First-principles data

H$_{5}$NCl$_{2}$ (Imm2, no. 44) / PET-OMat-S+D3(BJ) (machine-learned potential) / formation enthalpy: -0.76 eV/atom
HgCd$_{5}$S$_{4}$Te$_{2}$ (R3, no. 146) / PET-MAD-S 1.6+D3(BJ) (machine-learned potential) (remark: without LO-TO splitting) / maximum zone-center phonon frequency (no LO-TO splitting): 276 cm^-1
Al$_{3}$AsSb$_{2}$ (P-4m2, no. 115), keeping the Ga$_{3}$AsSb$_{2}$ lattice / OFR2 / calculated direct gap E$_{g}$,dir: 0.926 eV
Zn2SeCl2 (P-3m1) / SevenNet-0+D3(BJ) (machine-learned potential) / lowest zone-center optical phonon frequency (negative if imaginary): 56.03 cm^-1
Mg2Zn2CdS5 (Cm) / PBEsol+D3(BJ) / calculated electronic band gap: 2.00 eV
nickel rhodium silicide NiRh$_{3}$Si$_{8}$ (Pm-3m, no. 221) / r2SCAN / near-Fermi-level density of states (DOS, window half-width ≈ 0.4 eV): 0.239 states/eV per atom / highest zone-center phonon frequency of the computed cell: 405.5 cm^-1
Ag$_{2}$CdGeSeTe$_{3}$ (Cm, no. 8), +2% [100] uniaxial strain, lateral dimensions fixed / vdW-DF-C09 / calculated electronic band gap: 0.00 eV
SnSi$_{4}$Ge$_{2}$C (Pm, no. 6), (001)-plane biaxial strain: -1% / PBEsol / lowest zone-center optical phonon frequency (negative if imaginary): 50.36 cm^-1
AlP (P42/mnm), +1.5% biaxial strain in the (100) plane / SG4 / static dielectric constant: 10.8; vs experiment: unstrained AlP (zincblende, F-43m): static permittivity 9.8 (298 K)
yttrium scandium aluminum nitride YScAl$_{2}$N$_{4}$ (C2/m, no. 12), (001)-plane biaxial strain: +1.5% / RS-DDH / calculated electronic band gap: 1.68 eV
barium lanthanum oxide Ba$_{3}$LaO$_{4}$ (C2/m, no. 12) / HSE06 / calculated electronic band gap: 0.00 eV
CaGa$_{2}$As$_{2}$O$_{7}$ (R32, no. 155) / PBEsol / formation enthalpy: -1.86 eV/atom
HfO2 (Pca21), -1% uniaxial strain along [010] / PBEsol (remark: without LO-TO splitting) / maximum zone-center phonon frequency (no LO-TO splitting): 744 cm^-1; vs experiment: unstrained HfO2 (monoclinic, P21/c): highest zone-centre phonon 774 cm⁻¹ (highest Raman-active mode, Raman spectroscopy)
La$_{2}$BCl (R-3m, no. 166) / PBEsol / cell volume per atom: 24.4 Å³/atom
cubic perovskite RbZnF$_{3}$ / PBEsol / average lattice thermal conductivity at 300 K: 2.938 W/mK / Tr(κ$_{L}$)/3 at 300 K with zero isotopic mass variance: 2.952 W/mK
intermetallic FeCu$_{2}$Sn$_{4}$ (I4/mmm, no. 139) / HSE06 / cell volume per atom: 18.8 Å³/atom